Simulation summary

DFT (r2SCAN) predicts that Y4N2O3 (space group C2/m) has a mean distance from the Y site to its first shell of neighbours of 2.309 Å.